Computed values

We ran LC-ωPBE-D3(BJ)/SMD//B3LYP-D4 on the aqueous cleavage of the Si-Si bond of SiH(OSiH3)2-SiH3 (a cluster model of silicon's native oxide) by F⁻ (associative attack at 1 molar etchant, with 3 more water molecules included explicitly) (remark: this method missed its lab check; the change with temperature is unreliable; B3LYP-D4 and ωB97M-V disagree, so the saddle may be misplaced) and found that its log10 k (Eyring, per bond, k in s⁻¹, 80 °C, 1 M etchant) is -0.1. When the aqueous oxidation of the Si-Si bond of SiH(SiH3)F-SiH3 (a cluster model of silicon) by peracetic acid (3 further explicit waters, etchant at 1 mol/L, multistep oxidation) is calculated with ωB97M-V/C-PCM//B3LYP-D4 (remark: this method missed its lab check; the change with temperature is unreliable), the log10 k (Eyring, per bond, k in s⁻¹, 80 °C, 1 M etchant) is -2.1. When the aqueous oxidation of the Si-H bond of Si(OH)2F-H by HO2⁻ (3 further explicit waters, etchant at 1 mol/L, multistep oxidation) is calculated with LC-ωPBE-D3(BJ)/SMD//B3LYP-D4 (remark: this method missed its lab check; the change with temperature is unreliable), the log10 k (Eyring, per bond, k in s⁻¹, 80 °C, 1 M etchant) is -0.4. We ran ωB97M-V/C-PCM//B3LYP-D4 on the splitting of the Si(OH)2-Si bond by H2O at a (100)-type edge atom of a water-solvated ten-atom silicon cage with dangling bonds saturated by hydrogen (+3 explicit H2O, pure H2O, direct, no adduct) (remark: this method missed its lab check; the change with temperature is unreliable) and found that its base-10 logarithm of the per-bond Eyring rate (s⁻¹) in neat water at 80 °C is 0.3 and its base-10 logarithm of the per-bond Eyring rate (s⁻¹) in neat water at 160 °C is 1.0. When the aqueous cleavage of the Ge-Si bond of GeH-Si at a corner of a ten-atom cage cut from silicon and capped with H, as on a (111) face, with Si elsewhere (a cluster model of SiGe) by OH⁻ (1 M etchant, +3 explicit H2O, direct reaction, no adduct formed) is calculated with LC-ωPBE-D3(BJ)/SMD//B3LYP-D4 (remark: this method missed its lab check; the change with temperature is unreliable; ωB97M-V's barriers for Ge and SiGe are far above those from measured etch rates), the log10 k (Eyring, per bond, k in s⁻¹, 80 °C, 1 M etchant) is -10.4. We ran r2SCAN-D4/SMD//B3LYP-D4 on the aqueous cleavage of the Si-Si bond of SiF2-Si on an edge of a ten-atom cage cut from silicon and capped with H, as on a (100) face (a cluster model of silicon) by HF (3 further explicit waters, etchant at 1 mol/L, associative path) (remark: this method missed its lab check; the change with temperature is unreliable; B3LYP-D4 and ωB97M-V disagree, so the saddle may be misplaced) and found that its log10 k (Eyring, per bond, k in s⁻¹, 80 °C, 1 M etchant) is 3.5. When the scission of the Al-N bond in [Al(OH)3-NH2]⁻ (a model cluster for AlN in alkaline media) by HF2⁻ in aqueous solution (3 extra explicit H2O, [etchant] = 1 M, incoming ligand coordinates to the metal first) is calculated with r2SCAN-D4/SMD//B3LYP-D4 (remark: this method missed its lab check; the change with temperature is unreliable; continuum solvation is poor at so high a charge; the metal has fewer neighbors than in many solids, so may react far more easily than its film; the metal may hold too few waters; ωB97M-V's barriers on metals are below measured ones), the log10 k (Eyring, per bond, k in s⁻¹, 80 °C, 1 M etchant) is 10.8. We ran LC-ωPBE-D3(BJ)/SMD//B3LYP-D4 on HF2⁻-induced Si–Si bond breaking in water at a SiH2-Si edge position of the H-passivated Si10 cage mimicking Si(100) (associative attack at 1 molar etchant, with 3 more water molecules included explicitly) (remark: this method missed its lab check; the change with temperature is unreliable; rough, as its top isn't a saddle; B3LYP-D4 and ωB97M-V disagree, so the saddle may be misplaced) and found that its log10 k (Eyring, per bond, k in s⁻¹, 80 °C, 1 M etchant) is -6.6.